With GGA-PBEsol, we obtain for the band of the torsion of CH3 bonded to Si (mixed with the motion of the slab's own bonds; 2 modes per cell) at the reacting site after the step O-H* + SiMe3(NMe2) → O-SiMe3* + HNMe2 on hydroxylated MgO(111), with 13.1 bridging OH per nm² (simulation cell of 0.9 nm²) (remark: not checked against measurements; the product may have lower forms; less sure, as it couples to atoms that were held) an infrared intensity (per cell, field normal to the surface) of 0.0 km/mol.
Calculations on the band of the twist of NH2 bonded to Hf and Si (one mode per cell) at the reacting site after the step N-H* + Hf(NMe2)4 → N-Hf(NMe2)3* + HNMe2 on β-Si<sub>3</sub>N<sub>4</sub>(0001) surface terminated with 6.0 NH<sub>2</sub> and 6.0 NH per nm² (simulation cell of 1.5 nm²) with r2SCAN+rVV10 (remark: not checked against measurements; the product may have lower forms) yield an infrared intensity (per cell, field normal to the surface) of 2.0 km/mol.
With r2SCAN+rVV10, we obtain for the band of the umbrella of CH3 bonded to N (mixed with the antisymmetric deformation of CH3 bonded to N; 2 modes per cell) at the reacting site after the step SiMe3(NMe2) → SiMe3* + NMe2* on bare monoclinic HfO2(-111) (1.3 nm² cell) (remark: not checked against measurements; the product may have lower forms) an infrared intensity (per cell, field normal to the surface) of 1.7 km/mol.
With r2SCAN+rVV10, we obtain for the band of the symmetric Si-H stretch of SiH3 bonded to Si (one mode per cell) at the reacting site before the step Si2H5* → SiH* + SiH4(g) (at two bonded surface atoms (Si-Si2H5 and Si-H)) on Si(110) covered with hydrogen except at the reacting site (simulation cell of 1.3 nm²) (remark: not checked against measurements; this method's intensities are noisy on Si and Ge, and weak ones by twofold or more) an infrared intensity (per cell, field normal to the surface) of 34 km/mol.
Calculations on the band of the bend of NH bonded to Al and Hf (the lower in wavenumber of 2 such; one mode per cell) at the reacting site after the step N-H* + HfCl4 → N-HfCl3* + HCl on AlN(10-10), with one NH2 on each top Al and one H on each top N (0.9 nm² cell) with rev-vdW-DF2 (remark: not checked against measurements; the product may have lower forms) yield an infrared intensity (per cell, field normal to the surface) of 3.1 km/mol.
Calculations on the band of the O-H stretch of OH bonded to Ge (4 modes per cell) on (2×1)-reconstructed Ge(100) surface with each dimer capped by one OH and one H and all OH on the same side of the row (simulation cell of 1.3 nm²) with GGA-PBEsol (remark: not checked against measurements; rough, from few k-points) yield an infrared intensity (per cell, summed over both in-plane directions) of 190 km/mol.
With rev-vdW-DF2, we obtain for the band of the umbrella of CH3 bonded to N (mixed with the antisymmetric deformation of CH3 bonded to Si; 2 modes per cell) at the reacting site after the step O-H* + SiMe2(NMe2)2 → O-SiMe2(NMe2)* + HNMe2 on α-cristobalite SiO2(101) with 4.9 single silanols per nm² (1.6 nm² cell) (remark: not checked against measurements; the product may have lower forms) an infrared intensity (per cell, field normal to the surface) of 2.7 km/mol.
With rev-vdW-DF2, we obtain for the band of the bend of OH bonded to two La (mixed with the bend of OH bonded to three La; the lower in wavenumber of 2 such; one mode per cell) on hydroxylated h-La<sub>2</sub>O<sub>3</sub>(0001) (10.0 OH nm⁻²) (simulation cell of 1.2 nm²) (remark: not checked against measurements; one of several forms of this termination) an infrared intensity (per cell, field normal to the surface) of 7.8 km/mol.
Calculations on the band of the bend of CH bonded to two C and Hf (mixed with the bend of OH bonded to two Al; the 6th highest in wavenumber of 8 such; one mode per cell) at the reacting site after the step O-H* + Hf(MeCp)2Me(OMe) → O-Hf(MeCp)2(OMe)* + CH4 on hydroxylated α-Al<sub>2</sub>O<sub>3</sub>(0001) surface with 15.3 bridging OH groups per nm² (simulation cell of 1.4 nm²) with r2SCAN+rVV10 (remark: not checked against measurements; the product may have lower forms) yield an infrared intensity (per cell, field normal to the surface) of 0.9 km/mol.